Q: What does r2SCAN give for BaCu4KNaO8 [#59]?
A: The volume is 15 A^3/atom.

Q: What does r2SCAN give for ordered InTe0.5Se0.5 [#160]?
A: The volume is 34 A^3/atom.